First-principles data

We ran r2SCAN on BeZn4O5 in I-4 and found that its cell volume per atom is 11 A^3/atom.
When Li2ZnAl2(CN2)5 in C2221 is calculated with B3LYP, the cell volume per atom is 10 A^3/atom.